Calculated properties

F-decorated O vacancy near the interface of amorphous Al2O3 on amorphous InGaZnO4 (2.4 Å from interface 1 on the amorphous InGaZnO4 side) was studied in r²SCAN (remark: one site in one model; a nearby site is lower; a lower state of another sort isn't counted; a lower structure may be missing; includes a wider rearrangement of the stack; not checked against measurements), where its E_bind (> 0 if bound) relative to interstitial F 6.3 Å into amorphous InGaZnO4, EF at CBM (a-InGaZnO4) equals 1.96 eV.